Computed values

When oxygen on W(110), after 30 L of O2 at 400 K is calculated with the mean of r2SCAN and BEEF-vdW, the differential adsorption energy of atomic oxygen at the coverage reached is -3.76 eV and the mean ΔE_ads per adsorbed O atom is -3.95 eV.
We ran HSE06 (VASP, on relaxed structures, arrangements: 3) on hydrogen diffusion via Si⁰-Si³⁺-O in Si(110)/SiO₂ interface model H (entry 52, d(Si-Si) = 2.31 Å, ∠Si-O-Si = 146°) at a strain of +1.0% and a net charge of +1 and found that its ΔE of the hop is 0.230 eV.
We ran a tunnelling model on HSE06 + SOC on wide sample 3 of the a-Ti₀.₅₀(Si,Ge)0.50/Si₀.₅Ge₀.₅ interface with the Ge atom at film site 17 replaced by Al (coordination shell of 5 Ti, 1 Ge and 3 Si) and found that its log₁₀(ρc in Ω·cm²) is -8.81.
When the insertion of SiHF into H3Ge-OH is calculated with CCSD(T) at the basis limit, the insertion barrier height is -47.19 kJ mol⁻¹ and the energy of reaction is -293.68 kJ mol⁻¹.
When the Σ9(221) rhodium grain boundary containing an interstitial sulfur impurity at position 1 is calculated with r2SCAN (our DFT code, on a learned potential's structure, mesh ang: 32), the segregation energy normalized by the number of defects is -1.13 eV and the grain boundary energy (GBE) is 0.35 J m⁻².
We ran HSE06 + SOC on a-Ti₀.₅₀(Si,Ge)0.50/Si₀.₅Ge₀.₅ interface model 4 with Se_Ge in plane 4 (site 3, first shell of 1 Ge and 3 Si) and found that its segregation energy ΔE_seg vs. bulk is -0.62 eV and its ΔΦBn is -0.415 eV.
We ran r2SCAN meta-GGA on a Σ5(310) grain boundary in Mo with O in hole 3 and O for its roomy atom and O for its tight atom and found that its grain boundary expansion is 1.63 Å and its specific GB resistivity γ is 2.031 fΩ m².
When the As diffusion step at the (001) Si/SiO₂ boundary (structure B, path Si³⁺→O→Ge-substituted Si³⁺ site, across #6, Si-O-Si = 137°) is calculated with r2SCAN (VASP, on a learned potential's structure, mesh: 2), the E_form vs. the atom in crystalline Si is 4.23 eV.